crystal	case	method	remark	peak interlayer shear stress (out of AbbA BccB stacking) [MPa]
a bilayer of GaSe-type GaInS2 (S-Ga-In-S from the bottom) sliding from AbbA BccB to AbbA CaaC stacking	sites lettered from the bottom, anions in capitals	DFT (LDA)	not checked against measurements	372